Calculated properties

With GGA-PBEsol, we obtain for Fe₂GaSi [P4/mmm, #123] a cell parameter a of 2.768 angstrom and a unit cell dimension c of 5.666 angstrom. Calculations on AgTlGeF₆ [F-43m, #216] with r2SCAN meta-GGA yield a cell parameter a of 8.476 angstrom.